First-principles data

PBEsol+DMFT gives Ti2SO2 (C2) a largest lasting moment of a d shell in the paramagnet of 0.188 μB, a largest instantaneous moment of a d shell of 1.421 μB and a mass enhancement of the quasiparticles of 1.313.
HSE06 gives tetragonal NaRbTe (P4/nmm) a calculated band gap of 2.75 eV.
HSE06 predicts that La3SnO (Pm-3m) (+1.6% biaxial strain in the (001) plane, other dimensions held) has a calculated band gap of 0.00 eV.
HSE06 predicts that Cd2HgZnTe4 (P3m1) (+6.75% shear strain between [0001] and [11-20]) has a mean distance to the nearest neighbour of 2.768 Å, a shortest distance from Cd to its first shell of neighbours of 2.809 Å and a longest distance from Cd to its first shell of neighbours of 2.849 Å.
M11-L predicts that tetragonal Cd5S3Te2 (I-4m2) has a mean electron mass of 0.16 electron masses.
PBEsol predicts that trigonal ZnCd5S5Se (P3m1) (remark: doubtful) has a static permittivity of 9.7.
LDA predicts that monoclinic SnPdTe4 (C2/m) has a density of states within about 0.2 eV of the Fermi level of 0.353 states/eV per atom.
r²SCAN+D3(BJ) gives B2O3-II (remark: without LO-TO splitting) a top optical phonon of 1262 cm⁻¹.